When CdSnSb2 [I-42d] (-1.2% biaxial strain in the (100) plane) is calculated with PBEsol, the ΔE vs. the undeformed cell is 1.750 meV atom⁻¹ and the ⟨σ∥⟩ (tension positive) is -0.678 GPa.
When Ba2 Ca1 Pb1 Se4 [P2/m] is calculated with PBEsol (remark: doubtful), the orientationally averaged effective hole mass (harmonic average) is 0.551 m_e.
We ran AM05 on Ni1 P1 Sr1 [P-6m2] and found that its frequency of the lowest Γ-point optical mode (negative values denote imaginary frequencies) is 129.5 cm⁻¹.
We ran mTASK on SrBa3S4 [R-3m] (on the lattice of SrPb3S4) and found that its computed direct band gap is 3.765 eV.